Simulation summary

interstitial C at the coincidence interface of Al3Sc(111) with Si-terminated 3C-SiC(111) (interfacial solute density of one atom per 1.16 nm², 4:13 surface cells in coincidence at 13.9°, SiC side strained by 4.1% and 4.1%) was studied in RPBE (remark: the same calculation in r2SCAN missed its lab check; an idealized interface, with no sites tried inside the SiC; the conductor would break within itself first), where its free-surface minus interface segregation energy per solute atom (Rice-Wang, negative = embrittling), with the solute on the Al<sub>3</sub>Sc fracture surface equals 0.04 eV.
Within GGA-PBEsol, S replacing Cu at the (101)[010] STGB in θ-CuAl<sub>2</sub> (areal solute density 1/0.92 nm⁻²) (remark: not checked against measurements; a lower structure of the clean boundary exists) is found to have a change in ideal work of separation per segregant atom, Rice-Wang thermodynamic model, segregant remaining at its as-fractured site (negative if embrittling) of -1.46 eV.
Within RPBE, C at the Σ5 (310)[001] symmetric tilt grain boundary in bcc Nb (one solute atom per 0.86 nm²) (remark: only its sign in r2SCAN was checked against measurements; the two sides sheared, so it depends on the coverage) is found to have a Rice-Wang change in work of separation per solute atom, solute at its most stable site on either fracture surface (negative if embrittling) of 0.71 eV.
the N interstitial at the coincidence-lattice interface between tetragonal MoSi<sub>2</sub>(110) and Si-terminated 3C-SiC(111) (interfacial solute density of one atom per 0.71 nm², 4:9 surface cells in coincidence at 0.1°, SiC side strained by -2% and -2.3%) was studied in RPBE (remark: the same calculation in r2SCAN missed its lab check; an idealized interface, with no sites tried inside the SiC), where its free-surface minus interface segregation energy per solute atom (Rice-Wang, negative = embrittling), with the solute on the MoSi<sub>2</sub> fracture surface equals 0.03 eV.
interstitial H at the coincidence interface of Pnma NiSi(010) with Ta-terminated WC-type TaN(0001) (one solute atom per 1.42 nm², matched at 5:19 surface cells, rotated by 7.4°, TaN strained by 3.5% and -3%) was studied in r²SCAN (remark: this method missed its lab check; an idealized interface, with no sites tried inside the TaN; the host has moments that may be an artifact; the conductor would break within itself first), where its free-surface minus interface segregation energy per solute atom (Rice-Wang, negative = embrittling), with the solute on the TaN fracture surface equals -1.22 eV and its change in interfacial work of separation ΔW<sub>sep</sub> per area, solute on the TaN side after fracture equals -0.14 J/m2.
interfacial Mg in the Cu(111)/Ta-TaN(0001) coincidence interface (Ta-terminated TaN, WC structure type) (interfacial solute density of one atom per 0.66 nm², 4:3 surface cells in coincidence at 30°, TaN side strained by -0.6% and -0.6%) was studied in r²SCAN (remark: this method missed its lab check; an idealized interface, with no sites tried inside the TaN; the host has moments that may be an artifact; the conductor would break within itself first), where its free-surface minus interface segregation energy per solute atom (Rice-Wang, negative = embrittling), with the solute on the TaN fracture surface equals -0.70 eV and its change in interfacial work of separation ΔW<sub>sep</sub> per area, solute on the TaN side after fracture equals -0.17 J/m2.
Within RPBE, titanium at the coincidence-lattice interface between Ru(0001) and the Si-terminated (111) face of cubic 3C-SiC (interfacial solute density of one atom per 0.76 nm², 4:3 surface cells in coincidence at 30°, SiC side strained by 1.4% and 1.4%) (remark: the same calculation in r2SCAN missed its lab check; an idealized interface, with no sites tried inside the SiC; a lower, rearranged form on a fracture surface isn't counted) is found to have a Rice-Wang change in work of separation per solute atom, solute on the Ru fracture surface (negative if embrittling) of 0.49 eV.
hydrogen at the coincidence-lattice interface between Cu(111) and the C-terminated (-1-1-1) face of cubic 3C-SiC (interfacial solute density of one atom per 0.72 nm², 13:9 surface cells in coincidence at 13.9°, SiC side strained by -1.4% and -1.4%) was studied in RPBE (remark: the same calculation in r2SCAN missed its lab check; an idealized interface, with no sites tried inside the SiC; includes a transfer of charge that parted faces wouldn't have), where its free-surface minus interface segregation energy per solute atom (Rice-Wang, negative = embrittling), with the solute on the SiC fracture surface equals -1.91 eV.
Cl at the Σ13 (431)[-111] STGB in fcc Cu (areal solute density 1/0.98 nm⁻²) was studied in GGA-PBEsol (remark: only its sign in r2SCAN was checked against measurements), where its change in ideal work of separation per segregant atom, Rice-Wang thermodynamic model, segregant remaining at its as-fractured site (negative if embrittling) equals -2.71 eV.
Cl substituting for Si at the coincidence interface of B20 CoSi(001) with Ti-terminated TiN(111) (one solute atom per 1.15 nm², matched at 6:15 surface cells, rotated by 0°, TiN strained by 1.5% and -2.4%) was studied in RPBE (remark: the same calculation in r2SCAN missed its lab check; an idealized interface, with no sites tried inside the TiN; the interface was relaxed in a higher electronic state; the conductor would break within itself first), where its free-surface minus interface segregation energy per solute atom (Rice-Wang, negative = embrittling), with the solute on the TiN fracture surface equals -3.57 eV.
P substituting for Sc at the coincidence interface of Al<sub>3</sub>Sc(111) with Ti-terminated TiN(111) (interfacial solute density of one atom per 0.87 nm², 1:4 surface cells in coincidence at 0°, TiN side strained by -3.4% and -3.4%) was studied in r²SCAN (remark: this method missed its lab check; an idealized interface, with no sites tried inside the TiN; the conductor would break within itself first), where its free-surface minus interface segregation energy per solute atom (Rice-Wang, negative = embrittling), with the solute on the Al<sub>3</sub>Sc fracture surface equals 0.85 eV and its change in interfacial work of separation ΔW<sub>sep</sub> per area, solute on the Al<sub>3</sub>Sc side after fracture equals 0.16 J/m2.
S replacing Si at the coincidence-lattice interface between Ti(0001) and Si-terminated CoSi<sub>2</sub>(111) (solute coverage 1 atom per 0.86 nm², 7:12 coincidence cell, 10.9° rotation, Ti strained -2.2% and -2.2%) was studied in RPBE (remark: the same calculation in r2SCAN missed its lab check; an idealized interface, with no sites tried inside the Ti; the partner has distorted; the fracture surfaces are metastable; the interface was relaxed in a higher electronic state; the conductor would break within itself first), where its Rice-Wang change in work of separation per solute atom, solute on the Ti fracture surface (negative if embrittling) equals -1.52 eV.
Within r²SCAN, interstitial C at the coincidence interface of NiAl(110) with Ta-terminated WC-type TaN(0001) (one solute atom per 1.51 nm², matched at 13:20 surface cells, rotated by 16.1°, TaN strained by 1.5% and -0.6%) (remark: this method missed its lab check; an idealized interface, with no sites tried inside the TaN; a lower, rearranged form isn't counted; the host has moments that may be an artifact; the conductor would break within itself first) is found to have a free-surface minus interface segregation energy per solute atom (Rice-Wang, negative = embrittling), with the solute on the TaN fracture surface of -0.62 eV and a change in interfacial work of separation ΔW<sub>sep</sub> per area, solute on the TaN side after fracture of -0.07 J/m2.
P at the coincidence interface of Ru(0001) with Ti-terminated TiN(111) (one solute atom per 1.01 nm², matched at 16:13 surface cells, rotated by 13.9°, TiN strained by 0.3% and 0.3%) was studied in GGA-PBEsol (remark: the same calculation in r2SCAN missed its lab check; an idealized interface, with no sites tried inside the TiN; the conductor would break within itself first), where its Rice-Wang change in work of separation per solute atom, solute on the Ru fracture surface (negative if embrittling) equals -1.04 eV.
Within r²SCAN, interstitial N at the (011) twin boundary in C54 TiSi<sub>2</sub> (A = 1.13 nm² per solute, unit cell set with c > b > a) (remark: not checked against measurements; the fracture surfaces are metastable) is found to have a change in ideal work of separation per segregant atom, Rice-Wang thermodynamic model, segregant remaining at its as-fractured site (negative if embrittling) of -1.40 eV, a ΔW<sub>sep</sub> per unit area, no solute redistribution after cleavage of -0.20 J/m2 and an interstitial-solute surface segregation energy, bulk TiSi<sub>2</sub> reference, as-cleaved solute position (negative for favorable segregation) of -1.70 eV.
Cl-for-Al substitution at the Σ5 (210)[001] symmetric tilt grain boundary in RuAl of CsCl type (areal solute density 1/1.19 nm⁻²) was studied in RPBE (remark: not checked against measurements), where its change in ideal work of separation per segregant atom, Rice-Wang thermodynamic model, segregant remaining at its as-fractured site (negative if embrittling) equals -2.16 eV.
magnesium atom in place of scandium at the Σ5 [001](210) symmetric tilt grain boundary in L12 Al<sub>3</sub>Sc (areal solute density 1/1.12 nm⁻²) was studied in r²SCAN (remark: not checked against measurements), where its Rice-Wang change in work of separation per solute atom, solute at its most stable site on either fracture surface (negative if embrittling) equals -0.58 eV, its solute-induced change in work of separation, with the solute at its most stable site on either fracture surface equals -0.08 J/m2 and its E<sub>seg</sub>^FS (substitutional in bulk Al<sub>3</sub>Sc → lowest-energy site on either fracture surface, negative = bound) equals -1.03 eV.
Cl at the Rh(111)/TiN(111) coincidence interface with Ti-terminated TiN (interfacial solute density of one atom per 1.00 nm², 16:13 surface cells in coincidence at 13.9°, TiN side strained by -0.4% and -0.4%) was studied in RPBE (remark: the same calculation in r2SCAN missed its lab check; an idealized interface, with no sites tried inside the TiN; the conductor would break within itself first), where its free-surface minus interface segregation energy per solute atom (Rice-Wang, negative = embrittling), with the solute on the TiN fracture surface equals -5.67 eV.
Within GGA-PBEsol, NiAl (CsCl prototype), Σ3 (112)[1-10] symmetric tilt GB, C interstitial (areal solute density 1/0.80 nm⁻²) (remark: not checked against measurements) is found to have a Rice-Wang change in work of separation per solute atom, solute at its most stable site on either fracture surface (negative if embrittling) of -0.29 eV.
interstitial N at the Si-terminated NiSi<sub>2</sub>(111)–Ta-terminated WC-type TaN(0001) coincidence boundary (interfacial solute density of one atom per 0.88 nm², 7:12 surface cells in coincidence at 10.9°, TaN side strained by -1% and -1%) was studied in r²SCAN (remark: this method missed its lab check; an idealized interface, with no sites tried inside the TaN; the host has moments that may be an artifact; the conductor would break within itself first), where its free-surface minus interface segregation energy per solute atom (Rice-Wang, negative = embrittling), with the solute on the NiSi<sub>2</sub> fracture surface equals 1.61 eV and its change in interfacial work of separation ΔW<sub>sep</sub> per area, solute on the NiSi<sub>2</sub> side after fracture equals 0.29 J/m2.
Mo segregated at the Σ7 (21-30)[0001] symmetric tilt grain boundary in hcp Ru (areal solute density 1/0.61 nm⁻²) was studied in GGA-PBEsol (remark: only its sign in r2SCAN was checked against measurements; the host has moments that may be an artifact), where its Rice-Wang change in work of separation per solute atom, solute at its most stable site on either fracture surface (negative if embrittling) equals 0.03 eV.
Within RPBE, Cl substituting for Ni at the coincidence interface of NiAl(110) with bcc Ta(110) (one solute atom per 0.70 nm², matched at 2:3 surface cells, rotated by 0°, Ta strained by 0.1% and 0.1%) (remark: the same calculation in r2SCAN missed its lab check; an idealized interface, with no sites tried inside the Ta; the conductor would break within itself first) is found to have a Rice-Wang change in work of separation per solute atom, solute on the Ta fracture surface (negative if embrittling) of -3.85 eV.
S at the coincidence-site-lattice interface Ir(111)/bcc Ta(110) (solute coverage 1 atom per 0.77 nm², 6:5 coincidence cell, 19.5° rotation, Ta strained 0.8% and -1.3%) was studied in r²SCAN (remark: this method missed its lab check; an idealized interface, with no sites tried inside the Ta; the conductor would break within itself first), where its Rice-Wang change in work of separation per solute atom, solute on the Ta fracture surface (negative if embrittling) equals -4.67 eV and its work of separation with solute minus that without, per area (solute on the Ta side of the fracture) equals -0.97 J/m2.
Within r²SCAN, C11b MoSi<sub>2</sub> with Co substituted on Mo sites at the (112)[1-10] symmetric tilt grain boundary (areal solute density 1/0.82 nm⁻²) (remark: not checked against measurements) is found to have a Rice-Wang change in work of separation per solute atom, solute at its most stable site on either fracture surface (negative if embrittling) of -1.43 eV, a solute-induced change in work of separation, with the solute at its most stable site on either fracture surface of -0.28 J/m2 and an E<sub>seg</sub>^FS (substitutional in bulk MoSi<sub>2</sub> → lowest-energy site on either fracture surface, negative = bound) of -2.00 eV.
Cl substituting for Si at the coincidence interface of B20 CoSi(001) with Ta-terminated WC-type TaN(0001) (one solute atom per 1.54 nm², matched at 8:21 surface cells, rotated by 0°, TaN strained by -0.5% and -1.5%) was studied in RPBE (remark: the same calculation in r2SCAN missed its lab check; an idealized interface, with no sites tried inside the TaN; the interface was relaxed in a higher electronic state; the host has moments that may be an artifact; the conductor would break within itself first), where its free-surface minus interface segregation energy per solute atom (Rice-Wang, negative = embrittling), with the solute on the CoSi fracture surface equals -2.76 eV.
Within RPBE, C11b WSi<sub>2</sub> (114)[1-10] symmetric tilt grain boundary containing interstitial H (areal solute density 1/0.82 nm⁻²) (remark: not checked against measurements) is found to have a Rice-Wang change in work of separation per solute atom, solute at its most stable site on either fracture surface (negative if embrittling) of -0.89 eV.
Within r²SCAN, interstitial F at the metastable form of the coincidence interface of Si-terminated NiSi2(111) with O-terminated α-quartz SiO2(0001) (interfacial solute density of one atom per 0.88 nm², 7:4 surface cells in coincidence at 19.1°, SiO<sub>2</sub> side strained by 2.4% and 2.4%) (remark: this method missed its lab check; an idealized interface, with no sites tried inside the SiO2; the partner has distorted; the clean interface may be only metastable; the fracture surfaces are metastable; the conductor would break within itself first; the bare oxygen-rich face may have a lower form) is found to have a free-surface minus interface segregation energy per solute atom (Rice-Wang, negative = embrittling), with the solute on the NiSi<sub>2</sub> fracture surface of -0.28 eV and a change in interfacial work of separation ΔW<sub>sep</sub> per area, solute on the NiSi<sub>2</sub> side after fracture of -0.05 J/m2.
Within r²SCAN, B (interstitial) at the CSL interface between MoSi<sub>2</sub>(110) (tetragonal) and TaN(0001) (WC prototype, Ta-terminated) (interfacial solute density of one atom per 0.71 nm², 4:9 surface cells in coincidence at 0.1°, TaN side strained by 2.8% and 2.5%) (remark: this method missed its lab check; an idealized interface, with no sites tried inside the TaN; the host has moments that may be an artifact; the conductor would break within itself first) is found to have a free-surface minus interface segregation energy per solute atom (Rice-Wang, negative = embrittling), with the solute on the MoSi<sub>2</sub> fracture surface of 0.30 eV and a change in interfacial work of separation ΔW<sub>sep</sub> per area, solute on the MoSi<sub>2</sub> side after fracture of 0.07 J/m2.
Within RPBE, Cu segregated to the coincidence interface between Mo(110) and TiN(001) (interfacial solute density of one atom per 0.84 nm², 12:10 surface cells in coincidence at 26.2°, TiN side strained by -1.9% and -4.1%) (remark: the same calculation in r2SCAN missed its lab check; an idealized interface, with no sites tried inside the TiN; the fracture surfaces are metastable) is found to have a Rice-Wang change in work of separation per solute atom, solute on the Mo fracture surface (negative if embrittling) of -0.97 eV.
Within GGA-PBEsol, Bi at the Cu(111)/Ru(0001) coincidence interface (solute coverage 1 atom per 0.72 nm², 13:12 coincidence cell, 16.1° rotation, Ru strained -2.7% and -2.7%) (remark: the same calculation in r2SCAN missed its lab check; an idealized interface, with no sites tried inside the Ru; the conductor would break within itself first) is found to have a Rice-Wang change in work of separation per solute atom, solute on the Ru fracture surface (negative if embrittling) of -2.77 eV.
Cl at the coincidence-site interface formed by Cu(111) and wurtzite-type AlN(000-1) with N termination (interfacial solute density of one atom per 0.72 nm², 13:9 surface cells in coincidence at 13.9°, AlN side strained by -2.2% and -2.2%) was studied in RPBE (remark: the same calculation in r2SCAN missed its lab check; an idealized interface, with no sites tried inside the AlN; the fracture surfaces are metastable; the conductor would break within itself first; includes a transfer of charge that parted faces wouldn't have), where its free-surface minus interface segregation energy per solute atom (Rice-Wang, negative = embrittling), with the solute on the AlN fracture surface equals -1.69 eV.
Within r²SCAN, In at the Σ3 (111)[1-10] symmetric tilt grain boundary in bcc Mo (one solute atom per 0.69 nm²) (remark: only its sign was checked against measurements) is found to have a Rice-Wang change in work of separation per solute atom, solute at its most stable site on either fracture surface (negative if embrittling) of -1.17 eV and a solute-induced change in work of separation, with the solute at its most stable site on either fracture surface of -0.27 J/m2.